We ran r²SCAN+rVV10 on ScTe (Fm-3m) and found that its magnetic moment per atom is 0.00 μB per atom.
We ran r²SCAN+rVV10 on LiInTe<sub>2</sub> (I222) (remark: without LO-TO splitting) and found that its maximum zone-center phonon frequency (no LO-TO splitting) is 286 cm⁻¹.
We ran r²SCAN+rVV10 on (HBr)(HI)<sub>3</sub> (R3) and found that its volume is 27.2 Å^3/atom.
We ran r²SCAN on Sr<sub>3</sub>O(O<sub>2</sub>)<sub>2</sub> (C2/m) and found that its electronic contribution to the dielectric constant from r2SCAN is 3.24.
We ran r²SCAN+D4 on alpha-ZrNCl (Pmmn) and found that its ΔE<sub>f</sub> is -2.14 eV atom⁻¹.
When BaAlSiH (P3m1) is calculated with DD-RSH-CAM with spin-orbit coupling, the calculated DD-RSH-CAM direct–fundamental gap difference E<sub>g</sub>,dir − E<sub>g</sub> is 0.44 eV.
We ran r²SCAN on Cs<sub>3</sub>Na<sub>3</sub>Lu<sub>2</sub>F<sub>12</sub> (Ia-3d) and found that its ρ<sub>calc</sub> is 4.37 g/cm3, its signed distance to the hull of all other phases (positive above) is 64 meV atom⁻¹ and its crystal binding energy relative to isolated atoms is 4.74 eV atom⁻¹.
We ran r²SCAN on LaBiI<sub>2</sub>F (P-3m1) and found that its calculated band gap is 0.52 eV.
When RbAuSe (Cmcm) is calculated with the Bethe-Salpeter equation (on r²SCAN's bands), the E<sub>b</sub>^BSE (lowest singlet exciton) is 0.399 eV and the energy separation from S<sub>1</sub> to the first bright excitonic state is 216 meV.
When Sr<sub>3</sub>SnS<sub>4</sub> (R3m) is calculated with r²SCAN, the ΔE<sub>f</sub> is -1.97 eV atom⁻¹.
When BaMg<sub>2</sub>SnGe (P4/nmm) is calculated with r²SCAN+rVV10, the calculated band gap is 0.00 eV.
In experiments on LiGaO2 (Pna21), the density is 4.19 g/cm³ (orthorhombic, class 2mm). We ran r²SCAN on LiGaO2 (Pna21) and found that its ρ<sub>calc</sub> is 4.21 g/cm3, its signed distance to the hull of all other phases (positive above) is -87 meV atom⁻¹ and its crystal binding energy relative to isolated atoms is 4.74 eV atom⁻¹.
We ran r²SCAN on YbNiPF (P4/nmm) and found that its ΔE<sub>f</sub> is -2.16 eV atom⁻¹.
When Cs4AgCl3 (P4/mmm) is calculated with HSE06, the calculated band gap is 1.93 eV.
When CsPdPtSe3 (C2/m) is calculated with r²SCAN+rVV10, the ΔE<sub>f</sub> is -0.72 eV atom⁻¹.
When La<sub>2</sub>CoAlO<sub>6</sub> (R-3) is calculated with r²SCAN+U, the volume is 10.9 Å^3/atom.